HSE06 on r²SCAN geometries run on amorphous InGaZnO4 with a low mass density of 5.53 g cm⁻³, Zn atom (neighbours O at 1.86, 1.88 and 1.89 Å; nearest metal Ga at 2.94 Å; 3.48 Å from the defect) at interstitial H (charge +1; as a hydroxyl; nearest metals Ga at 2.4 Å, In at 2.7 Å, Ga at 2.8 Å, Zn at 2.9 Å and In at 3.5 Å) (remark: such values missed their lab check; a learned potential made the glass) finished: ⁶⁷Zn NQCC (C_Q) = 56.2 MHz, asymmetry η_Q of the quadrupole coupling tensor = 0.22
HSE06 on r²SCAN geometries run on amorphous In-Zn oxide (In:Zn = 1:5), Zn atom (bonded to 4 O; 3.28 Å from the defect) at an O vacancy holding one H (charge -1; as H on metal; the missing O was bonded to 4 Zn; nearest metals Zn at 1.8 Å, Zn at 1.9 Å, Zn at 2.1 Å, Zn at 2.7 Å and Zn at 3.1 Å) (remark: such values missed their lab check; a learned potential made the glass; it may ionize in a larger cell; metals trap two of the electrons, and in HSE06 such forms are almost never as stable as charge +1) finished: ⁶⁷Zn NQCC (C_Q) = -19.1 MHz
r2SCAN meta-GGA run on amorphous In-Ga-Zn-O (In:Ga:Zn = 1:1:4), Zn atom (bonded to 4 O; to 5 O without the defect; 2.35 Å from the defect) at an O vacancy holding one H (charge -1; as H on metal; the missing O was bonded to 1 In, 1 Ga and 1 Zn; nearest metals Ga at 2.0 Å, In at 2.1 Å, Zn at 2.4 Å, In at 3.2 Å and Zn at 3.5 Å) (remark: such values missed their lab check; a learned potential made the glass; it may ionize in a larger cell; metals trap two of the electrons, and in HSE06 such forms are almost never as stable as charge +1; the sign means little, as η is near 1) finished: ⁶⁷Zn NQCC (C_Q) = 16.2 MHz, asymmetry η_Q of the quadrupole coupling tensor = 0.98
HSE06 on r²SCAN geometries run on non-crystalline Ga-Zn oxide of metal composition Ga:Zn = 2:1, Zn atom (bonded to 4 O; to 5 O without the defect; 3.15 Å from the defect) at an O vacancy holding one H (charge -1; as H on metal; the missing O was bonded to 3 Ga; nearest metals Ga at 1.9 Å, Ga at 1.9 Å, Ga at 2.3 Å, Zn at 3.2 Å and Ga at 3.3 Å) (remark: such values missed their lab check; a learned potential made the glass; metals trap two of the electrons, and in HSE06 such forms are almost never as stable as charge +1) finished: ⁶⁷Zn NQCC (C_Q) = -23.0 MHz